Calculated properties

| Crystal | Symmetry | Case | Method | Density of states within about 0.4 eV of the Fermi energy [states/eV per atom] | Spin polarisation of the electronic states near the Fermi level [%] | Total spin magnetic moment of the cell [μB] | Largest local spin magnetic moment μ_spin [μB] |
|---|---|---|---|---|---|---|---|
| Co₃Te₄ | R-3m, No. 166 | neutral native cobalt interstitial (Coᵢ), 28 atoms per supercell | rVV10 | 0.897 | -26.77 | 6.272 | 0.965 |